| formula | case | theory | remark | quadrupole coupling C_Q of ¹⁷O [MHz] | field-gradient asymmetry η |
|---|---|---|---|---|---|
| low-density a-InGaZnO4 model with ρ = 4.75 g·cm⁻³ | O atom (bonded to 1 In and 2 Ga; 2.64 Å from the defect) at an O vacancy holding one H (charge -1; as H on metal; the missing O was bonded to 2 In and 1 Ga; nearest metals Ga at 1.6 Å, In at 2.3 Å, Ga at 3.3 Å, In at 3.6 Å and In at 3.7 Å) | r2SCAN | such values missed their lab check; a learned potential made the glass; metals trap two of the electrons, and in HSE06 such forms are almost never as stable as charge +1 | 5.39 | 0.25 |